DFT results

Within GGA-PBEsol, interfacial diffusion of O at the Ir(111)/β-Si3N4(0001) coincidence interface (25:3 lattice match, 30° rotation, strains of 3.2% and 3.2% in Si3N4) (remark: the same calculation in r2SCAN missed its lab check; an idealized interface; metastable, as the host can rebuild around the defect; some host atoms leave their sites in the lowest form) is found to have an excess energy of O on an interstitial site over the most favorable O configuration there of 0.02 eV.

Within r²SCAN, O diffusion along the coincidence interface of Ir(111) with N-terminated WC-type TaN(0001) (16:13 lattice match, 13.9° rotation, strains of 2.7% and 2.7% in TaN) (remark: this method missed its lab check; an idealized interface; metastable, as the host can rebuild around the defect; some host atoms leave their sites in the lowest form) is found to have an excess energy of O on an interstitial site over the most favorable O configuration there of 0.00 eV.